Ta substituting for Al at the Σ3 (112)[1-10] symmetric tilt grain boundary in CsCl-type RhAl (one solute atom per 0.87 nm²) was studied in DFT-PBEsol (remark: not checked against measurements), where its Rice-Wang strengthening energy per solute atom (positive = strengthening, negative = embrittling), solute left at its as-cleaved site equals 0.60 eV. Within RPBE, Zr at the Σ13 (314̄0)[0001] symmetric tilt grain boundary in hcp Ru (one solute atom per 0.83 nm²) (remark: only its sign in r2SCAN was checked against measurements; the host has moments that may be an artifact) is found to have a change in ideal work of separation per segregant atom, Rice-Wang thermodynamic model, segregant at its most favourable site on either fracture surface (negative if embrittling) of -0.05 eV. As at the Σ5 symmetric tilt grain boundary with [001] tilt axis and (210) GB plane in bcc Mo (one solute atom per 0.89 nm²) was studied in DFT-PBEsol (remark: only its sign in r2SCAN was checked against measurements), where its Rice-Wang strengthening energy per solute atom (positive = strengthening, negative = embrittling), solute left at its as-cleaved site equals -1.57 eV. Within DFT-r2SCAN, Nb at the Ru(0001)/TiN(111) coincidence interface with Ti-terminated TiN (one solute atom per 1.01 nm², matched at 16:13 surface cells, rotated by 13.9°, TiN strained by 0.3% and 0.3%) (remark: this method missed its lab check; an idealized interface, with no sites tried inside the TiN; the conductor would break within itself first) is found to have a Rice-Wang ΔW_sep per solute, solute retained on the cleaved Ru surface (< 0 embrittling) of -0.39 eV and a ΔW_sep (solute on the Ru fracture surface) of -0.06 J m⁻². Within DFT-PBEsol, In at the Mo(110)/TiN(001) coincidence interface (one solute atom per 0.84 nm², matched at 12:10 surface cells, rotated by 26.2°, TiN strained by -1.9% and -4.1%) (remark: the same calculation in r2SCAN missed its lab check; an idealized interface, with no sites tried inside the TiN; the fracture surfaces are metastable) is found to have an effect of solute on work of separation, per solute atom, Rice-Wang (positive = cohesion-enhancing, negative = embrittling), TiN-side fracture surface carrying the solute of 0.62 eV. Ru substituting for Sc at the coincidence interface of Al₃Sc(111) with N-terminated WC-type TaN(0001) (one solute atom per 0.87 nm², matched at 1:4 surface cells, rotated by 0°, TaN strained by -1.6% and -1.6%) was studied in RPBE (remark: the same calculation in r2SCAN missed its lab check; an idealized interface, with no sites tried inside the TaN; the conductor would break within itself first; the fracture surfaces are metastable), where its effect of solute on work of separation, per solute atom, Rice-Wang (positive = cohesion-enhancing, negative = embrittling), Al₃Sc-side fracture surface carrying the solute equals -0.57 eV. Within RPBE, Cu in place of Si at the coincident-lattice interface between the Si-terminated (111) face of CoSi₂ and the N-terminated (0001̄) face of wurtzite AlN (one solute atom per 1.10 nm², matched at 9:13 surface cells, rotated by 13.9°, AlN strained by 0.7% and 0.7%) (remark: the same calculation in r2SCAN missed its lab check; an idealized interface, with no sites tried inside the AlN; the conductor would break within itself first; includes a transfer of charge that parted faces wouldn't have) is found to have an effect of solute on work of separation, per solute atom, Rice-Wang (positive = cohesion-enhancing, negative = embrittling), AlN-side fracture surface carrying the solute of 0.66 eV. Within RPBE, indium at the Σ7 (111) twist boundary in face-centered cubic copper (one solute atom per 1.16 nm²) (remark: only its sign in r2SCAN was checked against measurements) is found to have a change in ideal work of separation per segregant atom, Rice-Wang thermodynamic model, segregant at its most favourable site on either fracture surface (negative if embrittling) of -0.81 eV. Within RPBE, S at the coincidence boundary between Ru (0001) and WC-prototype TaN (0001) terminated by N (one solute atom per 1.01 nm², matched at 16:13 surface cells, rotated by 13.9°, TaN strained by 2.2% and 2.2%) (remark: the same calculation in r2SCAN missed its lab check; an idealized interface, with no sites tried inside the TaN; the fracture surfaces are metastable) is found to have an effect of solute on work of separation, per solute atom, Rice-Wang (positive = cohesion-enhancing, negative = embrittling), TaN-side fracture surface carrying the solute of -1.54 eV. Within DFT-r2SCAN, Ru at the Ir/TiN coincidence phase boundary with (111) planes facing each other and N-terminated TiN (one solute atom per 1.02 nm², matched at 16:13 surface cells, rotated by 13.9°, TiN strained by 0.8% and 0.8%) (remark: this method missed its lab check; an idealized interface, with no sites tried inside the TiN) is found to have an effect of solute on work of separation, per solute atom, Rice-Wang (positive = cohesion-enhancing, negative = embrittling), TiN-side fracture surface carrying the solute of 1.34 eV and an areal change in work of separation caused by the solute (negative if embrittling), solute on the TiN fracture surface of 0.21 J m⁻². Ir at the Cu(111)/β-Si₃N₄(0001) coincidence interface (one solute atom per 0.50 nm², matched at 9:1 surface cells, rotated by 0°, Si3N4 strained by -0.3% and -0.3%) was studied in RPBE (remark: the same calculation in r2SCAN missed its lab check; an idealized interface, with no sites tried inside the Si3N4; the conductor would break within itself first; the fracture surfaces are metastable), where its Rice-Wang ΔW_sep per solute, solute retained on the cleaved Cu surface (< 0 embrittling) equals 0.36 eV. Within DFT-PBEsol, Ir (fcc) sigma-9 (114)[11̄0] symmetric tilt boundary containing Mo (one solute atom per 1.25 nm²) (remark: only its sign in r2SCAN was checked against measurements; the parted cell's thin grains changed as it relaxed) is found to have a Rice-Wang strengthening energy per solute atom (positive = strengthening, negative = embrittling), solute left at its as-cleaved site of 0.75 eV. Within DFT-r2SCAN, Ge solute at the Σ5(310)[001] STGB in fcc Rh (one solute atom per 0.91 nm²) (remark: only its sign was checked against measurements) is found to have a change in ideal work of separation per segregant atom, Rice-Wang thermodynamic model, segregant at its most favourable site on either fracture surface (negative if embrittling) of -0.99 eV and a solute-induced change in work of separation, with the solute at its most stable site on either fracture surface of -0.17 J m⁻². Within DFT-r2SCAN, Mg substitution for Si at the (131) TB of C54 TiSi₂ (one solute atom per 0.73 nm², with a the shortest axis and c the longest) (remark: not checked against measurements) is found to have a change in ideal work of separation per segregant atom, Rice-Wang thermodynamic model, segregant at its most favourable site on either fracture surface (negative if embrittling) of -1.01 eV, a solute-induced change in work of separation, with the solute at its most stable site on either fracture surface of -0.22 J m⁻² and a surface binding energy of the solute with respect to a substitutional site in bulk TiSi₂, most stable site on either fracture surface, negative for binding of -1.72 eV. Within DFT-PBEsol, S substituting for Si at the coincidence interface of B20 CoSi(001) with Ru(0001) (one solute atom per 0.96 nm², matched at 5:15 surface cells, rotated by 11.6°, Ru strained by 2.5% and -1.4%) (remark: the same calculation in r2SCAN missed its lab check; an idealized interface, with no sites tried inside the Ru; the interface was relaxed in a higher electronic state; the conductor would break within itself first) is found to have a Rice-Wang ΔW_sep per solute, solute retained on the cleaved Ru surface (< 0 embrittling) of -0.99 eV.